First-principles data

rev-vdW-DF2 run on IrCu₂Al [P2/m] finished: density of states within about 0.2 eV of the Fermi level = 0.365 states/eV per atom, mean Fermi velocity = 6.096 10⁵ m/s